compound  system  theory  remark  result
the reaction C2H2* → 2 CH* on Rh(100)  -  r2SCAN+rVV10//rev-vdW-DF2  the same calculation in rev-vdW-DF2 missed its lab check  ETS − EIS, with the adsorbed reactant as initial state 1.19 eV; Ea,app (from the gas-phase reactant) -2.47 eV
the reaction HCOOH* → HCOO* + H* on Ru(10-15) precovered with 1.8 (Cp) per nm²  1.69 nm² cell  optB88-vdW//rev-vdW-DF2  the same calculation in rev-vdW-DF2 missed its lab check on clean surfaces' barriers  ETS − EIS, with the adsorbed reactant as initial state 0.33 eV; reverse activation energy relative to the separately adsorbed products 1.85 eV
CH3CHCHC(CH3)O_ads → CH3CCHC(CH3)O_ads + H_ads on aluminum-terminated Ni2Al3(10-11)  -  rev-vdW-DF2  this method missed its lab check  ETS − EIS, with the adsorbed reactant as initial state 1.60 eV; Ea,app (from the gas-phase reactant) -1.58 eV
CH2CHCH2 loss from Ir(CH2CHCH2)(CO)3* to give Ir(CO)3* and CH2CHCH2* on Ir(211) with a pre-existing adlayer of 2.2 CH2CHCH2 per nm²  slab area 1.82 × 10⁻¹⁴ cm² per cell  RPBE//rev-vdW-DF2  it may split as it lands; only an estimate, as no saddle converged  ETS − EIS, with the adsorbed reactant as initial state 0.53 eV
Al(CH3)Cl* splitting into AlCl* and CH3* on the (110) facet of D0₂₃-ZrAl3, Al-terminated  -  optB88-vdW//rev-vdW-DF2  the same calculation in rev-vdW-DF2 missed its lab check; the top lies below the separated reactants or products  ETS − EIS, with the adsorbed reactant as initial state 0.42 eV
the reaction Ni(EtCp)2* → Ni(cyclo[C(CHCH3)CHCHCHCH])(EtCp)* + H* on Ni/Si-terminated NiSi(111) precovered with 2.6 N(CH3)2 per nm²  1.54 nm² cell  rev-vdW-DF2  this method missed its lab check on clean surfaces' barriers  ETS − EIS, with the adsorbed reactant as initial state 1.09 eV; transition-state energy relative to that on the clean surface, both referenced to the gas phase 0.68 eV
MoOF4* → MoOF3* + F* on Mo(110) already carrying 23.2 × 10¹⁴ B adatoms/cm²  slab area 1.12 × 10⁻¹⁴ cm² per cell  optB88-vdW//rev-vdW-DF2  the same calculation in rev-vdW-DF2 missed its lab check on clean surfaces' barriers; DFT didn't follow the whole path  ETS − EIS, with the adsorbed reactant as initial state 0.15 eV; Ea,app (from the gas-phase reactant) -0.55 eV
dissociation of adsorbed Hf(NH3)F3 into adsorbed Hf(NH2)F3 and H on the Hf/N-terminated HfN(100) surface  -  rev-vdW-DF2  this method missed its lab check; the barrier may be too low, as DFT didn't follow the whole path  ETS − EIS, with the adsorbed reactant as initial state 0.11 eV
Pt(CH3)2(CO)(ads) → Pt(CH3)2(ads) + CO(ads) on Pt(111)  -  RPBE//rev-vdW-DF2  -  ETS − EIS, with the adsorbed reactant as initial state 0.27 eV
reaction Si2H6* → 2 SiH3* on Si-terminated tetragonal MoSi2(112) precovered with 2.4 (CH3)3CN per nm²  slab area 1.65 × 10⁻¹⁴ cm² per cell  RPBE//rev-vdW-DF2  the reactant is unbound in this method, so this means little  ETS − EIS, with the adsorbed reactant as initial state 2.21 eV
the reaction BH2OC(CH3)(CHC(CH3)(O))* → BHOC(CH3)(CHC(CH3)(O))* + H* on Ni(111)  -  rev-vdW-DF2  this method missed its lab check; a lower, chelated state may have been missed  ETS − EIS, with the adsorbed reactant as initial state 0.05 eV
the reaction Cu(hfac)(cod)* → Cu(CF3C(O)CC(CF3)O)(cod)* + H* on Al-terminated θ-CuAl2(001) precovered with 21.9 Cu per nm²  1.83 nm² cell, cod: 1,5-cyclooctadiene, hfac: hexafluoroacetylacetonate  RPBE//rev-vdW-DF2  the surface itself rearranges; the layer rearranges into a lower form than its reference; an adsorbed state may be short-lived; it may split as it lands; the barrier may be far too high, as the path may not begin at the reactant's lowest pose; counts from the reactant's rearranged layer; the top may be too high, as its layer is in a higher form than the reactant's; the layer is metastable; the reactant is unbound in this method, so this means little  ETS − EIS, with the adsorbed reactant as initial state 1.24 eV
reaction Ru(acac)3* → Ru(CH3C(O)CC(CH3)O)(acac)2* + H* on Al-terminated RuAl(100) precovered with 4.3 C2H5 per nm²  1.61 nm² cell, acac: acetylacetonate  r2SCAN+rVV10//rev-vdW-DF2  the same calculation in rev-vdW-DF2 missed its lab check on clean surfaces' barriers  ETS − EIS, with the adsorbed reactant as initial state 2.41 eV; Ea,app (from the gas-phase reactant) 1.43 eV; transition-state energy relative to that on the clean surface, both referenced to the gas phase 2.53 eV
reaction SiH3N(CH3)2* → N(CH3)2* + SiH3* on Si-terminated IrSi(011) (axes b < a < c) precovered with 19.1 Ir per nm²  slab area 1.57 × 10⁻¹⁴ cm² per cell  optB88-vdW//rev-vdW-DF2  the same calculation in rev-vdW-DF2 missed its lab check on clean surfaces' barriers; it may split as it lands; only an estimate, as no saddle converged; a reactant or product has no intact minimum; further bonds break past the saddle  ETS − EIS, with the adsorbed reactant as initial state 0.29 eV
SiH2I2(ads) → SiHI2(ads) + H(ads) on NbSi2(10-12) (Si termination, I precoverage 5.2 nm⁻²)  slab area 1.53 × 10⁻¹⁴ cm² per cell  optB88-vdW//rev-vdW-DF2  the same calculation in rev-vdW-DF2 missed its lab check on clean surfaces' barriers; the surface itself rearranges  ETS − EIS, with the adsorbed reactant as initial state 0.76 eV; reverse activation energy relative to the separately adsorbed products 0.92 eV